Simulation summary

180° domain wall on (010) in polar orthorhombic (Pca21) ZrO2, 0% a-axis and +3% b-axis strain transverse to the polar axis, tetragonal pattern maintained, polar layers in registry; r2SCAN+rVV10; avg. Zr bond length, mid-domain 2.175 Å; mean Zr bond length at the domain wall 2.253 Å; Zr mean bond length (moving domain wall, transition state) 2.193 Å